Within GW (G0W0 from HSE06), 8H-SiC in #186 (+1.8% shear strain between [11-20] and [1-100]) is found to have a strong-absorption edge at α = 10 × 10⁴ cm⁻¹ of 5.750 eV, a reflectance (589 nm) of 18.79 %, a real refractive index (589 nm) of 2.530, an optical constant k at λ = 589 nm of 0.000, a real refractive index (193 nm) of 3.668 and an optical constant k at λ = 193 nm of 0.478. In experiments on unstrained SiC (hexagonal, P63mc), the refractive index is 2.57 (single crystal, at 2000 nm, 298 K). Within r2SCAN, CsIBr₆ in #148 is found to have a strong-absorption edge at α = 10 × 10⁴ cm⁻¹ of 2.050 eV, a reflectance (589 nm) of 36.87 %, a real refractive index (589 nm) of 3.957 and an optical constant k at λ = 589 nm of 0.709. Within rev-vdW-DF2, lutetium gallium chloride (LuGaCl₆) in #5 (on the lattice of InGaCl6) is found to have a strong-absorption edge at α = 10 × 10⁴ cm⁻¹ of 3.731 eV, a reflectance (589 nm) of 12.06 %, a real refractive index (589 nm) of 2.064, an optical constant k at λ = 589 nm of 0.000, a real refractive index (193 nm) of 2.398 and an optical constant k at λ = 193 nm of 1.031. sodium aluminum hydride (Na₂AlH₅) in #123 (+3.6% biaxial strain in the (110) plane) was studied in PBEsol, where its strong-absorption edge at α = 10 × 10⁴ cm⁻¹ equals 4.469 eV, its reflectance (589 nm) equals 9.943 %, its real refractive index (589 nm) equals 1.921, its optical constant k at λ = 589 nm equals 0.002, its real refractive index (193 nm) equals 2.136 and its optical constant k at λ = 193 nm equals 1.767.